## saddle point for the gas-phase NbI5 + SiCl4 → NbClI4 + SiCl3I ligand-exchange reaction, singlet reaction channel
ωB97X-D3(BJ) results
Si-I distance (forming bond): 2.66 Å
Si-I Mayer bond order (forming bond): 0.73